r²SCAN with HSE06 band edges predicts that Lu on Ge's site in Lu2Ge2O7 (P-1) (site 2i at 0.23 0.94 0.35, in the growth that favours it most) has a formation energy in the +2 charge state with the Fermi level at the valence band maximum of 1.40 eV, a formation energy in the +1 charge state with the Fermi level at the valence band maximum of 2.23 eV, a formation energy in the 0 charge state with the Fermi level at the valence band maximum of 3.42 eV and a formation energy in the -1 charge state with the Fermi level at the valence band maximum of 5.17 eV.